Computed values

With HSE06//r2SCAN+rVV10, we obtain for the reaction HF(g) → HF(surface, split or whole) on HF-covered hydroxylated α-Al2O3(0001) (bridging OH 15.3 nm⁻², HF 2.9 nm⁻²) (1.37 nm² cell) (remark: not checked against measurements; a rebuilt layer, which a real surface needn't reach) an integral reaction energy at this coverage, averaged from zero coverage of -1.20 eV and an average reaction energy from 1.5 per nm² to this coverage of -1.20 eV. With transition-state theory on HSE06-D3(BJ)//r2SCAN+rVV10, we obtain for tetrakis(dimethylamido)hafnium adsorbed on a full inhibitor layer of (dimethylamino)trimethylsilane (bound by SiMe3(NMe2) + H* → SiC3H9* + C2H7N; 3.4 per nm²) on amorphous InGaZnO4 surface with an OH density of 6.9 nm⁻² (1.16 nm² cell, gas at 10 Pa) (remark: not checked against measurements; one patch of a glass that a learned potential made; the slab has a lower form; with estimated vibrations) a log₁₀ of the equilibrium fractional surface coverage of the undissociated molecule at 250 °C, reactions excluded of -9.6.